According to PBEsol ΔSCF on r2SCAN+rVV10 geometries, a surface W atom (bonded to H and 10 W; level with the adsorbate-free surface's top heavy atom; one of 3 alike) beside reacted H2 (split into 2 × H (on W)) on adsorbate-free W(110) (coverage 0.88 × 10¹⁴ cm⁻²) (remark: its lab check passed, but had no case like this; other products may be lower) has a core-level W 4f7/2 binding energy (from the Fermi level, calibrated to one measured line) of 31.22 eV and a core-level W 4f7/2 binding-energy shift (relative to the substrate's own line) of -0.17 eV.
According to PBEsol ΔSCF on r2SCAN geometries, a W atom (bonded to 2 O at 2.08 to 2.22 Å and 8 W at 2.67 to 3.26 Å; in the electrode's outer plane) in a stack of monoclinic HfO2(010) between W(110) electrodes (remark: atoms' shifts narrowly missed their lab check; one small model of the interface) has a core-level W 4f7/2 binding energy (from the Fermi level, calibrated to one measured line) of 31.26 eV, a core-level W 4f binding-energy shift (relative to the mean line inside the electrode) of 0.17 eV, an initial-state part of the W 4f shift (relative to the mean line inside the electrode) of 0.28 eV and a final-state (screening) part of the W 4f shift (relative to the mean line inside the electrode) of -0.11 eV.
According to RPBE ΔSCF on r2SCAN+rVV10 geometries, a W atom (bonded to 6 C, and to 3 Ru of the surface) of intact adsorbed W(CO)6 on O(2×2)/Ru(0001) surface with hcp-site O at 1/4 ML coverage (coverage 0.99 × 10¹⁴ cm⁻²) (remark: its lab check passed, but had no case like this; its calibration, in a metal, may not carry over; at best metastable, as a reacted form is lower; less sure for a transition metal in a compound) has a core-level W 4f7/2 binding energy (from the Fermi level, calibrated to one measured line) of 31.36 eV.
At the HSE06 ΔSCF on r2SCAN+rVV10 geometries level, a W atom (in C10H24N3W; bonded to 3 N, and to O of the surface) of the adsorbed product of the step O-H* + W(NtBu)2(NMe2)2 → O-W(NtBu)2(NMe2)* + HNMe2 on α-cristobalite SiO2(101) with 4.9 Q³ silanols/nm² (coverage 0.61 × 10¹⁴ cm⁻²) (remark: its lab check passed, but had no case like this; its calibration, in a metal, may not carry over; the product may have lower forms; less sure for a transition metal in a compound) shows a core-level W 4f7/2 binding energy (from the vacuum level of the adsorbate-free surface, calibrated to one measured line) of 39.50 eV.